DFT results

DFT-PBEsol predicts that wurtzite MgTe has a m_e* of 0.17 m_0. DFT (LDA) predicts that NaBr2F (space group P4/mmm, no. 123) (remark: doubtful: the cell is unstable against strain in DFT) has an elastic modulus C11 of 66.52 GPa, an elastic modulus C12 of 0.18 GPa, an elastic modulus C13 of 9.69 GPa, an elastic modulus C33 of 141.4 GPa and an elastic modulus C44 of -9.04 GPa. DFT-PBE gives a sheet of NbSnS4 (+1.5% uniaxial strain in its plane, at right angles to a shortest lattice vector) a mean density of states in a window of roughly ±0.2 eV centred on E_F of 0.450 states/eV per atom. PW91 predicts that SrAl2Si2 (space group P-3m1) (at 3 GPa) has a volume of 21.8 Å³ per atom.